First-principles data

Q: What does r2SCAN+rVV10 give for BuNH2 adsorbed on W(110), with half a layer of O in threefold hollows (2×1) (coverage 0.88 per nm², intact)?
A: The net Bader charge on the adsorbate is 0.12 e and the work function change on adsorption is -1.06 eV.

Q: What does r2SCAN+rVV10 give for N₂O on the bare molybdenum (110) surface (coverage 0.89 per nm², intact) (remark: a lower site may have been missed; at best metastable, as a reacted form is lower in r2SCAN+rVV10)?
A: The net Bader charge on the adsorbate is -1.76 e and the work function change on adsorption is 0.18 eV.

Task: estimate the rev-vdW-DF2 result for Ir(cyclo[CH2CHCHCHCHCH])(MeCp) adsorbed on Ir(211) (remark: a pose with a barely broken bond is lower; some starts fell apart, so it may be short-lived).
Answer: net Bader charge on the adsorbate -0.17 e, work function change on adsorption (one adsorbate per 1.82 nm²) -1.12 eV and highest harmonic wavenumber of the adsorbate 3085 cm-1

Q: What does rev-vdW-DF2 give for W(N(CH3)2) adsorbed on Si-terminated tetragonal WSi2(112)?
A: The net Bader charge on the adsorbate is 0.24 e, the work function change on adsorption (one adsorbate per 1.24 nm²) is -0.81 eV and the highest harmonic wavenumber of the adsorbate is 3022 cm-1.

Q: What does rev-vdW-DF2 give for RuOF adsorbed on Ru(0001) precovered with 23.6 B per nm² (1.02 nm² cell) (remark: a pose with a barely broken bond is lower; an adsorbed state may be short-lived; the layer has a lower arrangement that the search missed; the search may have missed a lower arrangement of the layer)?
A: The net Bader charge on the adsorbate is -2.07 e, the work function change on adsorption is -0.18 eV and the highest harmonic wavenumber of the adsorbate is 714 cm-1.

Q: What does r2SCAN+rVV10 give for tricarbonyl(2,3-dimethylbutadiene)ruthenium adsorbed on Co(0001), with a full layer of H in fcc hollows (coverage 1.19 per nm², intact)?
A: The net Bader charge on the adsorbate is -0.03 e, the work function change on adsorption is -0.03 eV and the magnitude of the adsorbate's Hirshfeld spin moment is 0.00 μB.

Q: What does rev-vdW-DF2 give for the CH(Si)CHCHCHCH ring adsorbed on the Si-terminated (011) face of RhSi in the MnP structure (cell setting b < a < c)?
A: The net Bader charge on the adsorbate is -0.61 e, the work function change on adsorption (one adsorbate per 1.58 nm²) is -0.38 eV and the highest harmonic wavenumber of the adsorbate is 3102 cm-1.

Task: estimate the r2SCAN+rVV10 result for 1,3-butadiene adsorbed on bare Cu(111) (coverage 1.14 per nm², intact).
Answer: net Bader charge on the adsorbate -0.21 e and work function change on adsorption -0.94 eV

Task: estimate the r2SCAN+rVV10 result for COS adsorbed on hydroxylated anatase TiO2(001), with 4.7 terminal OH per nm² (coverage 0.78 per nm², intact) (remark: the real surface's reconstruction is left out).
Answer: net Bader charge on the adsorbate 0.01 e and vacuum level shift on adsorption -0.07 eV

Q: What does r2SCAN+rVV10 give for 3-hexyne adsorbed on amorphous Si2N2O with 1.7 NH2, 3.4 OH and 3.4 NH per nm² (coverage 0.85 per nm², intact) (remark: one small patch, and a learned potential made the glass; the surface is metastable, as it has a lower form)?
A: The net Bader charge on the adsorbate is 0.04 e and the vacuum level shift on adsorption is -0.26 eV.

Q: What does r2SCAN+rVV10 give for GaMe3 adsorbed on bare α-quartz SiO2(0001), closed by siloxane bridges (coverage 0.70 per nm², intact)?
A: The net Bader charge on the adsorbate is 0.01 e and the vacuum level shift on adsorption is 0.12 eV.

Q: What does rev-vdW-DF2 give for Al(CH3)3 adsorbed on Al-terminated θ-CuAl2(001) precovered with 4.1 CH3 per nm² (1.46 nm² cell) (remark: the surface itself rearranges)?
A: The net Bader charge on the adsorbate is -0.20 e, the work function change on adsorption is -0.09 eV and the highest harmonic wavenumber of the adsorbate is 3036 cm-1.

Q: What does rev-vdW-DF2 give for COOH adsorbed on Rh(111)?
A: The net Bader charge on the adsorbate is -0.24 e, the work function change on adsorption (one adsorbate per 1.01 nm²) is 0.05 eV and the highest harmonic wavenumber of the adsorbate is 3554 cm-1.

Q: What does rev-vdW-DF2 give for Ti(C₆H₆)/TiSi(210) (Si termination, lattice parameters b < c < a)?
A: The net Bader charge on the adsorbate is 0.45 e, the work function change on adsorption (one adsorbate per 0.97 nm²) is -0.72 eV and the highest harmonic wavenumber of the adsorbate is 3129 cm-1.

Q: What does r2SCAN+rVV10 give for CF4 adsorbed on fluorinated α-Al2O3(0001), with 15.3 bridging F per nm² (coverage 0.73 per nm², intact)?
A: The net Bader charge on the adsorbate is 0.00 e and the vacuum level shift on adsorption is -0.01 eV.

Task: estimate the r2SCAN+rVV10 result for TiCl4 adsorbed on bare IrO2(110) (coverage 0.83 per nm², intact) (remark: partly dissociated, with a bond stretched by over 18%; the thin slab distorts; at best metastable, as a reacted form is lower in r2SCAN+rVV10).
Answer: net Bader charge on the adsorbate 0.01 e and work function change on adsorption 0.41 eV

Task: estimate the r2SCAN+rVV10 result for MeSH adsorbed on Si(100)-(2×1), with one H on each dimer atom (coverage 0.85 per nm², intact).
Answer: net Bader charge on the adsorbate 0.00 e and vacuum level shift on adsorption -0.25 eV

Q: What does rev-vdW-DF2 give for NiCp adsorbed on Al/Ni-terminated NiAl(110) precovered with 2.4 Ni(Cp) per nm² (1.64 nm² cell)?
A: The net Bader charge on the adsorbate is -0.69 e, the work function change on adsorption is 0.00 eV and the highest harmonic wavenumber of the adsorbate is 3248 cm-1.

Q: What does rev-vdW-DF2 give for SiH₃SiH₂ on the Si-terminated TiSi₂(111) slab (Strukturbericht C54, initial Cl adatom density 10.3 per nm²) (1.36 nm² cell) (remark: the surface itself rearranges; the layer rearranges into a higher form than its reference, and a lower one may exist; the layer has a lower arrangement that the search missed; may include a further rebuilding of the surface)?
A: The net Bader charge on the adsorbate is 0.19 e, the work function change on adsorption is -0.18 eV and the highest harmonic wavenumber of the adsorbate is 2175 cm-1.

Task: estimate the r2SCAN+rVV10 result for octafluorocyclobutane adsorbed on 4H-SiC(0001), with one OH on each top Si atom (coverage 1.02 per nm², intact) (remark: an idealized termination).
Answer: net Bader charge on the adsorbate -0.01 e and vacuum level shift on adsorption -0.04 eV

Task: estimate the rev-vdW-DF2 result for the cyclic surface species cyclo[CH(Si)CHCHCHCH] on the mixed nickel/silicon-terminated NiSi(111) face.
Answer: net Bader charge on the adsorbate -1.01 e, work function change on adsorption (one adsorbate per 1.16 nm²) -0.51 eV and highest harmonic wavenumber of the adsorbate 3105 cm-1

Task: estimate the r2SCAN+rVV10 result for Si₂Cl₆/β-Ga₂O₃(010) (clean surface) (coverage 0.73 per nm², intact) (remark: partly dissociated, with a bond stretched by over 18%; the surface is metastable, as it has a lower form; at best metastable, as a reacted form is lower in r2SCAN+rVV10).
Answer: net Bader charge on the adsorbate 0.37 e and vacuum level shift on adsorption 0.54 eV

Task: estimate the r2SCAN+rVV10 result for CoCp2 adsorbed on fluorinated monoclinic HfO2(-111), with 18.3 F per nm² (coverage 0.76 per nm², intact) (remark: the surface is metastable, as it has a lower form; a bond of the surface opens).
Answer: net Bader charge on the adsorbate 0.97 e, vacuum level shift on adsorption -2.84 eV and magnitude of the adsorbate's Hirshfeld spin moment 0.00 μB

Q: What does r2SCAN+rVV10 give for OH adsorbed on hydroxylated monoclinic ZrO2(-111), with 4.5 bridging OH per nm² (coverage 0.75 per nm², intact)?
A: The net Bader charge on the adsorbate is -0.49 e, the vacuum level shift on adsorption is -0.06 eV and the magnitude of the adsorbate's Hirshfeld spin moment is 0.34 μB.